Task: estimate the r²SCAN + spin-orbit coupling result for free holes in triclinic cadmium pyroborate [#2] (remark: The holes are so heavy that they may hop rather than move in bands, which the calculation assumes).
Answer: Seebeck coefficient at 300 K (doping 1e+18 per cm³) 754 μV/K, Seebeck coefficient at 300 K (doping 1e+19 per cm³) 556 μV/K, Seebeck coefficient at 300 K (doping 1e+20 per cm³) 357 μV/K and Seebeck coefficient at 300 K (doping 1e+21 per cm³) 159 μV/K

Task: estimate the r²SCAN result for FeB-type manganese monoboride.
Answer: site moments (Mn) 2.15 μB and site moments (B) -0.11 μB